| crystal | space group | method | result |
|---|---|---|---|
| monoclinic BaLaAgTe₃ | P2₁/m, No. 11 | r²SCAN+rVV10 | principal component of the electric field gradient at the silver site 2.02 ×10²¹ V/m²; asymmetry parameter of the electric field gradient at Ag 0.01; principal component of the electric field gradient at the barium site -2.52 ×10²¹ V/m²; asymmetry parameter of the electric field gradient at Ba 0.60; unsigned quadrupole coupling constant (QCC) of Ba 14.4 MHz; highest-frequency Ba NQR line 7.60 MHz |
| cubic Fe₁₅Pd | Pm3̄m, No. 221 | DFT (r2SCAN) | principal component of the electric field gradient at the palladium site 0.00 ×10²¹ V/m² |